Crystal & Space group & System & Functional & Remark & Result \\
\hline
PtPd$_3$Au$_2$ & P4/mmm, tetragonal & - & PBEsol & - & density of electronic states g(E) within roughly 0.2 eV on either side of the Fermi level 1.263 states/eV per atom; Hill shear modulus 46.98 GPa; Young's modulus (Voigt–Reuss–Hill average) 131.0 GPa; C$_{11}$ 290.6 GPa; C$_{12}$ 142.6 GPa; C$_{13}$ 189.6 GPa \\
rock-salt CrN(001) slab & - & 4.1 Å thick film & PBEsol & not the ground state; doubtful & density of electronic states g(E) within roughly 0.2 eV on either side of the Fermi level 1.145 states/eV per atom; max. atomic spin moment m$_s$ 1.302 μB \\
YWO$_4$(010) slab & Cmmm, orthorhombic & 13.8 Å thick film & LDA & - & density of electronic states g(E) within roughly 0.2 eV on either side of the Fermi level 0.527 states/eV per atom \\
Hf$_4$TaN$_4$ & I4/m, tetragonal & - & N12 & - & density of electronic states g(E) within roughly 0.2 eV on either side of the Fermi level 0.299 states/eV per atom \\
Cu3Au-type NbIr$_3$(311) slab & - & 5.9 Å thick film & r²SCAN & - & density of electronic states g(E) within roughly 0.2 eV on either side of the Fermi level 1.063 states/eV per atom \\
MgHf$_2$Ir$_3$(110) slab & P4/mmm, tetragonal & 8.9 Å thick film & PBEsol & doubtful & density of electronic states g(E) within roughly 0.2 eV on either side of the Fermi level 0.482 states/eV per atom \\
PtPd$_3$(100) slab & I4/mmm, tetragonal & 5.8 Å thick film & r²SCAN+SOC & - & density of electronic states g(E) within roughly 0.2 eV on either side of the Fermi level 1.724 states/eV per atom \\
CaPt$_2$GaSi(100) slab & P4/nmm, tetragonal & 8.3 Å thick film & TM & - & density of electronic states g(E) within roughly 0.2 eV on either side of the Fermi level 0.511 states/eV per atom \\
Ti$_2$NbIn(001) slab & Cmcm, orthorhombic & 9.4 Å thick film & PBEsol & - & density of electronic states g(E) within roughly 0.2 eV on either side of the Fermi level 1.322 states/eV per atom \\
UIrSi$_3$ & I4mm, tetragonal & - & HSE06 & - & density of electronic states g(E) within roughly 0.2 eV on either side of the Fermi level 0.333 states/eV per atom; near-E$_F$ spin polarization 24.28 %; max. atomic spin moment m$_s$ 2.169 μB \\
Ni3Fe & R-3m & (11-20) surface, 4.9 Å film & HSE12s & - & density of electronic states g(E) within roughly 0.2 eV on either side of the Fermi level 0.255 states/eV per atom; near-E$_F$ spin polarization 1.87 %; max. atomic spin moment m$_s$ 3.400 μB \\
YGeS(101) slab & P4/nmm, tetragonal & 10.3 Å thick film & HISS+SOC & doubtful & density of electronic states g(E) within roughly 0.2 eV on either side of the Fermi level 0.145 states/eV per atom \\
Pd4AuSn & C2/m & (110) surface, 10.7 Å film & HSE06 & - & density of electronic states g(E) within roughly 0.2 eV on either side of the Fermi level 0.295 states/eV per atom \\
BaRuP & P4/nmm, tetragonal & - & HSEsol+SOC & - & density of electronic states g(E) within roughly 0.2 eV on either side of the Fermi level 0.454 states/eV per atom \\
Pt$_3$Ag$_2$(10$\bar{1}$1) slab & R$\bar{3}$m, rhombohedral & 4.8 Å thick film & r²SCAN & - & density of electronic states g(E) within roughly 0.2 eV on either side of the Fermi level 1.051 states/eV per atom \\
Ag$_3$Cu$_2$(101) slab & P4/nmm, tetragonal & 5.6 Å thick film & AM05 & - & density of electronic states g(E) within roughly 0.2 eV on either side of the Fermi level 0.281 states/eV per atom \\